DFT results

diamond cubic silicon in Fd-3m, cubic, As<sub>i</sub> center, charge +1, atom: As with 5 Si at 2.23 to 2.86 Å, part of the defect by PBEsol ΔSCF on r2SCAN geometries (remark: such values missed their lab check; one k-point can split like atoms by about 0.3 eV) => As 3d core-level binding energy shift relative to substitutional As on the Si site in charge state +1 -1.02 eV
Al<sub>2</sub>O<sub>3</sub>/In<sub>0.5</sub>Ga<sub>0.5</sub>As(001) stack (As-terminated substrate), As atom (bonded to 1 Al at 2.42 Å, 1 As at 2.52 Å, 1 Ga at 2.64 Å and 1 In at 2.66 Å; 1.3 Å into the In0.5Ga0.5As from the interface) in a stack by PBEsol ΔSCF on HSE06 geometries (remark: atoms' shifts narrowly missed their lab check; one small model of the interface; the alloy is an ordered stand-in) => E<sub>B</sub> − ⟨E<sub>B</sub>⟩ for As 3d (average taken inside the In<sub>0.5</sub>Ga<sub>0.5</sub>As) 0.03 eV, initial-state (IS) term of the As 3d core-level shift (CLS) with the mean line inside the In<sub>0.5</sub>Ga<sub>0.5</sub>As set to zero -0.04 eV, screening contribution to the As 3d binding energy shift relative to the average in the In<sub>0.5</sub>Ga<sub>0.5</sub>As interior 0.07 eV
zinc-blende gallium arsenide in F-43m, cubic, Li<sub>i</sub> center, charge +1, atom: As with 4 Ga at 2.48 to 2.50 Å and 1 Li at 2.50 Å, 2.5 Å from the defect by r2SCAN ΔSCF (remark: such values missed their lab check; one k-point can split like atoms by about 0.3 eV) => As 3d XPS chemical shift relative to the defect-free host 0.35 eV, As 3d BE shift due to initial-state effects, relative to the perfect lattice 0.36 eV, screening contribution to the As 3d binding-energy shift with respect to the pristine crystal -0.01 eV
α-germanium, (As<sub>Ge</sub> + N<sub>Ge</sub>) complex, at the measured lattice, charge 0, atom: As with 3 Ge at 2.45 to 2.46 Å and 1 N at 3.14 Å, part of the defect by PBEsol ΔSCF on r2SCAN geometries (remark: such values missed their lab check; one k-point can split like atoms by about 0.3 eV; less sure, as charge may have moved towards the hole) => As 3d core-level binding energy shift relative to substitutional As on the Ge site in charge state +1 -0.95 eV
baddeleyite (zirconia), As<sub>O</sub> center, charge +1, on the O site with 3 Zr at 2.05 to 2.16 Å, atom: As with 2 O at 1.97 to 2.48 Å and 4 Zr at 2.54 to 2.79 Å, part of the defect by r2SCAN ΔSCF (remark: such values missed their lab check) => As 3d core-level binding energy shift relative to substitutional As on the Zr site in charge state +1 -4.02 eV, As 3d initial-state CLS vs. As_Zr (q = +1) -3.95 eV, final-state screening term in ΔE<sub>B</sub>(As 3d) relative to As_Zr(q = +1) -0.07 eV
CuAu-type As<sub>2</sub>GaIn, v<sub>Ga</sub> center, In and Ga in alternate (001) planes (the real alloy is mostly random), charge -3, atom: As with 1 Ga at 2.43 Å and 2 In at 2.60 Å, 2.2 Å from the defect by HSE06 ΔSCF on r2SCAN geometries (remark: such values missed their lab check; one k-point can split like atoms by about 0.3 eV) => As 3d XPS chemical shift relative to the defect-free host -1.20 eV
Al<sub>2</sub>O<sub>3</sub>/GaAs(001) stack (Ga-terminated substrate), As atom (bonded to 4 Ga at 2.46 to 2.54 Å; 1.7 Å into the GaAs from the interface) in a stack by HSE06 ΔSCF (remark: atoms' shifts narrowly missed their lab check; one small model of the interface) => E<sub>B</sub> − ⟨E<sub>B</sub>⟩ for As 3d (average taken inside the GaAs) 0.07 eV
HfO<sub>2</sub>/GaAs(110) stack, As atom (bonded to 1 H at 1.51 Å and 3 Ga at 2.44 to 2.52 Å; 1.3 Å into the GaAs from the interface) in a stack by r2SCAN ΔSCF on HSE06 geometries (remark: atoms' shifts narrowly missed their lab check; one small model of the interface) => E<sub>B</sub> − ⟨E<sub>B</sub>⟩ for As 3d (average taken inside the GaAs) 0.64 eV
α-quartz SiO2 in P3221, As on O's site, charge +1, atom: As with 2 Si at 2.32 to 2.34 Å and 4 O at 2.64 to 2.96 Å, part of the defect by HSE06 ΔSCF on r2SCAN geometries (remark: such values missed their lab check; the ground state's spin is unsure) => As 3d core-level binding energy shift relative to substitutional As on the Si site in charge state +1 -3.14 eV
HfO<sub>2</sub>/InAs(001) stack (In-terminated substrate), As atom (bonded to 4 In at 2.63 to 2.65 Å; 8.2 Å into the InAs from the interface) in a stack by r2SCAN ΔSCF on HSE06 geometries (remark: atoms' shifts narrowly missed their lab check; one small model of the interface) => E<sub>B</sub> − ⟨E<sub>B</sub>⟩ for As 3d (average taken inside the InAs) 0.00 eV
4H-silicon carbide in P6<sub>3</sub>mc, hexagonal, (As<sub>Si</sub> + C<sub>i</sub>) complex, 4H polytype, charge -1, on the Si site with 4 C at 1.89 to 1.90 Å, atom: As with 4 C at 1.74 to 1.94 Å, part of the defect by HSE06 ΔSCF on r2SCAN geometries (remark: such values missed their lab check) => As 3d core-level binding energy shift relative to substitutional As on the Si site in charge state +1 -1.94 eV
commensurately strained Al<sub>0.25</sub>Ga<sub>0.75</sub>As on (001) GaAs, As atom (bonded to 4 Ga at 2.45 to 2.46 Å; 0.7 Å into the GaAs from the interface) in a stack by r2SCAN ΔSCF on HSE06 geometries (remark: atoms' shifts narrowly missed their lab check; one small model of the interface; the alloy is an ordered stand-in) => E<sub>B</sub> − ⟨E<sub>B</sub>⟩ for As 3d (average taken inside the GaAs) 0.01 eV
cubic boron arsenide in F-43m, cubic, Ti<sub>B</sub> center, charge +1, atom: As with 3 B at 2.03 to 2.11 Å and 1 Ti at 2.33 Å, 2.3 Å from the defect by r2SCAN ΔSCF (remark: such values missed their lab check) => As 3d XPS chemical shift relative to the defect-free host -0.04 eV, As 3d BE shift due to initial-state effects, relative to the perfect lattice 0.13 eV, screening contribution to the As 3d binding-energy shift with respect to the pristine crystal -0.17 eV
alpha-alumina, As<sub>O</sub> center, charge -1, atom: As with 4 Al at 2.13 to 2.21 Å, part of the defect by PBEsol ΔSCF on r2SCAN geometries (remark: such values missed their lab check) => As 3d core-level binding energy shift relative to substitutional As on the Al site in charge state +2 -8.32 eV
wurtzite gallium nitride, (As<sub>N</sub> + As<sub>N</sub>) complex, charge +2, atom: As with 4 Ga at 2.31 to 2.49 Å and 1 As at 2.55 Å, part of the defect by HSE06 ΔSCF on r2SCAN geometries (remark: such values missed their lab check) => As 3d core-level binding energy shift relative to substitutional As on the Ga site in charge state +2 -3.11 eV
zinc-blende aluminum arsenide, Al<sub>As</sub> center, charge -2, atom: As with 4 Al at 2.42 to 2.49 Å, 4.1 Å from the defect by r2SCAN ΔSCF (remark: such values missed their lab check) => As 3d XPS chemical shift relative to the defect-free host -0.71 eV, As 3d BE shift due to initial-state effects, relative to the perfect lattice -0.68 eV, screening contribution to the As 3d binding-energy shift with respect to the pristine crystal -0.03 eV
carbon in Fd-3m, cubic, (As<sub>C</sub> + C<sub>i</sub>) complex, charge -1, atom: As with 5 C at 1.79 to 1.99 Å, part of the defect by HSE06 ΔSCF on r2SCAN geometries (remark: such values missed their lab check) => As 3d core-level binding energy shift relative to substitutional As on the C site in charge state +1 -3.18 eV
β-Si3N4 in P63/m, As on N's site, charge +2, on the N site with 3 Si at 1.73 Å, atom: As with 1 N at 2.05 Å and 3 Si at 2.24 Å, part of the defect by r2SCAN ΔSCF (remark: such values missed their lab check) => As 3d core-level binding energy shift relative to substitutional As on the Si site in charge state +1 -2.15 eV, As 3d initial-state CLS vs. As_Si (q = +1) -2.17 eV, final-state screening term in ΔE<sub>B</sub>(As 3d) relative to As_Si(q = +1) 0.02 eV
pseudomorphic AlAs on GaAs(001), As atom (bonded to 4 Al at 2.46 Å; 2.1 Å into the AlAs from the interface) in a stack by PBEsol ΔSCF on HSE06 geometries (remark: atoms' shifts narrowly missed their lab check; one small model of the interface; includes this model's interface dipole) => E<sub>B</sub> − ⟨E<sub>B</sub>⟩ for As 3d (average taken inside the GaAs) -0.12 eV, initial-state (IS) term of the As 3d core-level shift (CLS) with the mean line inside the GaAs set to zero -0.35 eV, screening contribution to the As 3d binding energy shift relative to the average in the GaAs interior 0.23 eV